4H-SiC, defect pair of Be substituting for Si and an interstitial O atom, 4H structure, charge state 0, at the silicon site coordinated by 4 carbon atoms at 1.89 to 1.90 Å by r²SCAN (remark: such values missed their lab check) -> initial-state C 1s binding-energy shift from the perfect crystal (mean over 2 atoms 1.9 Å from the defect's centre) 1.95 eV, initial-state C 1s binding-energy shift from the perfect crystal (one atom 2.0 Å from the defect's centre) -1.00 eV, initial-state C 1s binding-energy shift from the perfect crystal (one atom 2.1 Å from the defect's centre) -0.81 eV, initial-state Si 2p binding-energy shift from the perfect crystal (one atom 2.9 Å from the defect's centre) -0.11 eV, initial-state Si 2p binding-energy shift from the perfect crystal (mean over 2 atoms 3.0 Å from the defect's centre) 0.39 eV, initial-state Si 2p binding-energy shift from the perfect crystal (mean over 2 atoms 3.1 Å from the defect's centre, the lower in value of 2 sorts there) -0.28 eV